Simulation summary

Crystal, Symmetry, Method, Result
CuPdRhSe4, Imma, r2SCAN, mean Bader charge (Cu) 0.47 e; mean Bader charge (Pd) 0.34 e; mean Bader charge (Rh) 0.38 e; mean Bader charge (Se) -0.30 e
CeMgCu2, "P6_3/mmc, No. 194", r2SCAN, mean Bader charge (Ce) 1.24 e; mean Bader charge (Mg) 1.37 e; mean Bader charge (Cu) -1.30 e
Y2InB2, "Cmmm, No. 65", r2SCAN, mean Bader charge (Y) 1.52 e; mean Bader charge (In) -1.05 e; mean Bader charge (B) -1.00 e
KTlBaF6, "P-31c, No. 163", r2SCAN, mean Bader charge (K) 0.90 e; mean Bader charge (Tl) 1.93 e; mean Bader charge (Ba) 1.76 e; mean Bader charge (F) -0.76 e
Ce2Th2Te7, Cm, r2SCAN+rVV10, mean Bader charge (Ce) 1.68 e; mean Bader charge (Th) 2.00 e; mean Bader charge (Te) -1.05 e
Nb2PdAu, P4/mmm, r2SCAN, mean Bader charge (Nb) 0.93 e; mean Bader charge (Pd) -0.74 e; mean Bader charge (Au) -1.12 e
SrRuRh2Ga4, "R-3m, No. 166", r2SCAN, mean Bader charge (Sr) 1.38 e; mean Bader charge (Ru) -0.58 e; mean Bader charge (Rh) -0.92 e; mean Bader charge (Ga) 0.26 e
CsRb(N3)2, "I422, No. 97", r2SCAN, mean Bader charge (Cs) 0.87 e; mean Bader charge (Rb) 0.88 e; mean Bader charge (N) -0.29 e
V4Ru4Pt5, "I4/m, No. 87", r2SCAN, mean Bader charge (V) 1.22 e; mean Bader charge (Ru) -0.26 e; mean Bader charge (Pt) -0.77 e
BaIrAl3, "Imma, No. 74", r2SCAN, mean Bader charge (Ba) 1.14 e; mean Bader charge (Ir) -5.01 e; mean Bader charge (Al) 1.29 e
BiCu3O2(SeO3)2I, "Pmmn, No. 59", r2SCAN+U+rVV10, mean Bader charge (Bi) 2.08 e; mean Bader charge (Cu) 1.19 e; mean Bader charge (Se) 2.07 e; mean Bader charge (I) -0.59 e; mean Bader charge (O) -1.15 e
NaTlZrBr6, "P-31c, No. 163", r2SCAN+rVV10, mean Bader charge (Na) 0.87 e; mean Bader charge (Tl) 0.73 e; mean Bader charge (Zr) 2.29 e; mean Bader charge (Br) -0.65 e
Zr2ZnGe, "P2_1/m, No. 11", r2SCAN, mean Bader charge (Zr) 1.38 e; mean Bader charge (Zn) -1.15 e; mean Bader charge (Ge) -1.61 e
C12H6Cl4, "C2/c, No. 15", r2SCAN+rVV10, mean Bader charge (C) 0.04 e; mean Bader charge (H) 0.09 e; mean Bader charge (Cl) -0.25 e
ZrTi2InN, "P4/mmm, No. 123", r2SCAN, mean Bader charge (Zr) 1.28 e; mean Bader charge (Ti) 1.13 e; mean Bader charge (In) -1.49 e; mean Bader charge (N) -2.05 e
CaCuSn2, "Cmcm, No. 63", r2SCAN, mean Bader charge (Ca) 1.42 e; mean Bader charge (Cu) -0.46 e; mean Bader charge (Sn) -0.48 e